Calculated properties

* tetragonal CaRu₄Sn₆ in I4̄2m, (001)-oriented surface, 14.7 Å film: HSE06 electron work function 4.62 eV
* ThCr2Si2-type RbCo2Se2 in I4/mmm, (100) surface, 7.6 Å film: r2SCAN+rVV10 calculated band-gap energy 0.00 eV
* rhombohedral Sr₂AsI in R3̄m, (112̄0)-oriented surface, 9.1 Å film: HSE06 nearest-neighbor distance averaged over all atoms 3.089 angstrom, height difference between the highest and lowest nuclei in the film 6.878 angstrom, smallest interatomic separation 2.965 angstrom
* orthorhombic Zn₃Sn₂O₇ in Cmc2₁: PBEsol calculated largest eigenvalue gap in the neighborhood of the Fermi level 1.165 eV, calculated gap between the highest occupied and lowest unoccupied levels 1.165 eV
* tetragonal Ta₂VFe in P4/mmm: PBEsol (remark: without LO-TO splitting) highest phonon wavenumber at q = 0 (without LO–TO splitting) 291 cm^-1
* monoclinic Co₃GaAl₂In in C2/m: PBEsol+DMFT largest local d moment surviving at long times in the paramagnet 0.250 Bohr magnetons, instantaneous d-shell moment (maximum over sites) 1.353 Bohr magnetons, mass enhancement factor 1.564
* tetragonal Ta₄CoAl in P4/mcc, (101)-oriented surface, 7.8 Å film: HSE06 density of states within about 0.2 eV of the Fermi energy 0.651 states/eV per atom
* trigonal ordered Ga₀.₇₅Al₀.₂₅P₀.₂₅Sb₀.₇₅ in P3m1: HISS+SOC calculated band-gap energy 0.49 eV
* triclinic TaW₃S₇Te in P1, Cl incorporated on the S sublattice (site 3 of 7), 1 in 14: r2SCAN+rVV10 (remark: doubtful: it includes the strain energy of another functional's geometry) energy of substitution -0.25 eV
* monoclinic BaBiBO₄ in C2/m, (110)-oriented surface, 9.5 Å film: r2SCAN+D3(BJ)-ATM surface energy σ 0.85 J/m^2
* trigonal InAuNiSn in P3m1, neutral In-on-Ni antisite defect (next to 2 Au, 3 In and 3 Sn), 36-atom cell: HSE06 density of states within about 0.4 eV of the Fermi energy 0.348 states/eV per atom
* orthorhombic ordered GaTe₀.₂₅Se₀.₇₅ in Pmn2₁, Al incorporated on the Ga sublattice (site 3 of 4), 1 in 16: r2SCAN+rVV10 (remark: doubtful: it includes the strain energy of another functional's geometry) energy of substitution -0.36 eV